rVV10 gives MnNiPdSe6 (space group P312) (remark: not the ground state) a formation energy of -0.30 eV/atom.
LDA predicts that CaLaPb6 (space group Fm-3m) has a formation energy of -0.46 eV/atom.
BEEF-vdW gives bismuth iron oxide (space group R-3c) a formation energy of -1.18 eV/atom.
PET-OMat-S (machine-learned potential) predicts that BaScTe3 (space group C2/m) (remark: doubtful: it relaxed to a cell whose proportions differ from the given one's by over 8%) has a formation energy of -1.26 eV/atom.
PBEsol predicts that RbKMgH4 (space group I4mm) has a formation energy of -0.28 eV/atom.
PBEsol predicts that BeCdSn2As4 (space group I-4) has a formation energy of -0.11 eV/atom.
PBEsol gives Ag6InSb (space group P-6m2) a formation energy of -0.02 eV/atom.
PBEsol gives NiVF6 (space group R-3) (remark: not the ground state) a formation energy of -2.37 eV/atom.
r²SCAN gives SnPbSi2Te6 (space group P312) (remark: doubtful: it includes the strain energy of another functional's geometry) a formation energy of -0.22 eV/atom.
rSCAN gives VPtTe4 (space group P-3m1) (remark: doubtful: it includes the strain energy of another functional's geometry) a formation energy of -0.42 eV/atom.
r²SCAN predicts that KVBr6 (space group C2/m) has a formation energy of -1.17 eV/atom.
r²SCAN predicts that NbPt2Ag (space group P4/mmm) has a formation energy of -0.36 eV/atom.
LDA gives BaBi2Te4 (space group R-3m) a formation energy of -0.64 eV/atom.
PET-OMAD-S (machine-learned potential) gives Ga3BNP3 (space group Amm2) a formation energy of -0.32 eV/atom.
HSE06 predicts that MnZn3Te4 (space group P-42m) has a formation energy of -0.64 eV/atom.
r²SCAN-L gives NbMoGe4 (space group C2/m) (remark: doubtful: it includes the strain energy of another functional's geometry) a formation energy of -0.11 eV/atom.
rev-vdW-DF2 gives CSi3 (space group Cm) (remark: doubtful: it includes the strain energy of another functional's geometry) a formation energy of 0.14 eV/atom.
PBEsol gives MnFeGa2 (space group Fm-3m) a formation energy of -0.10 eV/atom.
rev-vdW-DF2 gives Y4RuCu3 (space group P4/mmm) a formation energy of -0.30 eV/atom.
TM predicts that Cs2SeSO5 (space group P1) has a formation energy of -1.47 eV/atom.
revTPSS gives Ti5Fe (space group P4/mmm) (remark: doubtful: it includes the strain energy of another functional's geometry) a formation energy of -0.10 eV/atom.
r²SCAN+D3(BJ)-ATM predicts that RbAuSe2O8 (space group P-1) (remark: doubtful: it includes the strain energy of another functional's geometry) has a formation energy of -0.80 eV/atom.
r²SCAN+D3(BJ) gives Hf3Te2 (space group I4/mmm) a formation energy of -0.71 eV/atom.
rVV10 gives ordered BiSbS1.5Te1.5 (space group R-3m) a formation energy of -0.29 eV/atom.